DFT results

V8Ga (space group Fmmm) / r²SCAN / nearest neighbours (V–V) 2.50 Å / nearest neighbours (V–Ga) 2.64 Å
Sr3RhSn2 (space group Pnma) / r²SCAN / nearest neighbours (Rh–Sn) 2.68 Å / nearest neighbours (Sr–Rh) 3.12 Å / nearest neighbours (Sr–Sn) 3.26 Å
ordered Sr0.5Ca2.5Zn2 (space group P4/mmm) / r²SCAN / nearest neighbours (Ca–Zn) 3.15 Å / nearest neighbours (Sr–Sr) 3.71 Å
Rb2CoF6 (space group Fm-3m) / r²SCAN+U / nearest neighbours (Co–F) 1.79 Å / nearest neighbours (Rb–F) 2.99 Å
NiPdSe4 (space group P2/m) / r²SCAN+rVV10 / nearest neighbours (Ni–Se) 2.39 Å / nearest neighbours (Pd–Se) 2.51 Å
Y2Rh3Cu (space group R-3m) / r²SCAN / nearest neighbours (Rh–Cu) 2.57 Å / nearest neighbours (Y–Rh) 2.96 Å
Cs2Na2P2S6 (space group C2/m) / r²SCAN+rVV10 / nearest neighbours (P–S) 2.03 Å / nearest neighbours (Na–S) 2.73 Å / nearest neighbours (Cs–S) 3.49 Å
RuSbTe (space group Pmn21) / r²SCAN / nearest neighbours (Ru–Sb) 2.62 Å / nearest neighbours (Ru–Te) 2.64 Å
La8AsP3S4 (space group R-3m) / r²SCAN+rVV10 / nearest neighbours (La–P) 2.97 Å / nearest neighbours (La–S) 2.98 Å / nearest neighbours (La–As) 3.00 Å
BaSi6 (space group Im-3m) / r²SCAN / nearest neighbours (Si–Si) 2.38 Å / nearest neighbours (Ba–Si) 3.77 Å
FeNiCu (space group Imm2) / r²SCAN / nearest neighbours (Fe–Cu) 2.49 Å / nearest neighbours (Fe–Ni) 2.50 Å
Mn3Pt12Sb (space group P4/mmm) / r²SCAN / nearest neighbours (Mn–Pt) 2.75 Å / nearest neighbours (Pt–Pt) 2.76 Å / nearest neighbours (Pt–Sb) 2.79 Å
Li2ZrS3 (space group C2/m) / r²SCAN / nearest neighbours (Zr–S) 2.56 Å / nearest neighbours (Li–S) 2.58 Å
C16H12Cl2O2 (space group P-1) / r²SCAN+rVV10 / nearest neighbours (C–H) 1.08 Å / nearest neighbours (C–O) 1.21 Å / nearest neighbours (C–C) 1.39 Å / nearest neighbours (C–Cl) 1.77 Å
ScCo2B2 (space group I4/mmm) / r²SCAN / nearest neighbours (Co–B) 2.03 Å / nearest neighbours (Sc–B) 2.66 Å
CsCoTiSe3 (space group P21/m) / r²SCAN+rVV10 / nearest neighbours (Co–Se) 2.37 Å / nearest neighbours (Ti–Se) 2.52 Å / nearest neighbours (Cs–Se) 3.48 Å
AuICl6 (space group P-1) / r²SCAN+rVV10 / nearest neighbours (Au–Cl) 2.29 Å / nearest neighbours (I–Cl) 2.48 Å
Cs4CuO2 (space group C2/m) / r²SCAN+rVV10 / nearest neighbours (Cu–O) 1.80 Å / nearest neighbours (Cs–O) 2.92 Å
YTaCo2Sb2 (space group Pmn21) / r²SCAN / nearest neighbours (Ta–Co) 2.36 Å / nearest neighbours (Co–Sb) 2.50 Å / nearest neighbours (Y–Co) 2.72 Å
Ca2Ir3In5 (space group Cmc21) / r²SCAN / nearest neighbours (Ir–In) 2.67 Å / nearest neighbours (Ca–Ir) 2.86 Å
MgPt6In (space group P4/mmm) / r²SCAN / nearest neighbours (Mg–Pt) 2.77 Å / nearest neighbours (Pt–Pt) 2.77 Å / nearest neighbours (Pt–In) 2.80 Å
AsSF (space group P21/m) / r²SCAN+rVV10 / nearest neighbours (As–F) 1.80 Å / nearest neighbours (As–S) 2.25 Å
C12H14Cl8N2Sb2 (space group P-1) / r²SCAN+rVV10 / nearest neighbours (H–C) 1.08 Å / nearest neighbours (N–C) 1.34 Å / nearest neighbours (C–C) 1.37 Å / nearest neighbours (Sb–Cl) 2.42 Å / nearest neighbours (H–Cl) 2.49 Å
Ni8Al2Si (space group C2/m) / r²SCAN / nearest neighbours (Ni–Si) 2.34 Å / nearest neighbours (Ni–Al) 2.39 Å / nearest neighbours (Ni–Ni) 2.42 Å